Simulation summary

PBEsol run on Nd₂MnReGe₂ (P4̄m2), (1+1) SL finished: E_f = -0.38 eV atom⁻¹
r2SCAN run on ZrNiGe (Pnma) finished: E_f = -0.83 eV atom⁻¹
MACE-MPA-0 (machine-learned potential) run on V₄InGaC₂ (P6̄m2), (1+1) SL finished: Debye temperature from elastic constants = 508.3 K
r2SCAN run on TiCl₂I₂ (Cmmm) (remark: doubtful: it includes the strain energy of another functional's geometry) finished: E_f = -1.38 eV atom⁻¹
PBEsol run on Zr₂Fe (I4/mmm) finished: E_f = -0.11 eV atom⁻¹
r2SCAN run on TiWMoCo (Imm2) finished: net magnetization = 0.39 Bohr magnetons per atom
PBEsol run on VCrN (P3̄1m), (2+2) SL finished: DOS near E_F (about ±0.4 eV) = 0.893 states/eV per atom, G_H = 154.9 GPa, modulus of elasticity (Hill average) = 397.0 GPa, C11 = 505.4 GPa, C12 = 182.1 GPa, C13 = 225.1 GPa
LDA run on PbZnSeTe, two-dimensional (2D) nanosheet, bilayer, parallel stacking, Se over Zn (remark: doubtful) finished: valence band maximum below the vacuum level = 5.63 eV